Calculated properties

intergranular diffusion of Nb along the Σ13 (431)[-111] symmetric tilt grain boundary of bcc Mo by GGA-PBEsol (remark: the same calculation in r2SCAN missed its lab check) -> Q along [-111] (formation + migration) 3.19 eV, Q along [2-57] (formation + migration) 3.45 eV, activation energy in the easiest direction minus the bulk value -1.06 eV, segregation-corrected activation energy difference, Q_gb + E_seg − Q_bulk (easiest direction) -1.34 eV
ruthenium diffusion along the Σ5 (210)[001] symmetric tilt grain boundary in fcc rhodium by GGA-PBEsol (remark: the same calculation in r2SCAN missed its lab check) -> Q along [001] (formation + migration) 2.29 eV, Q along [1-20] (formation + migration) 2.53 eV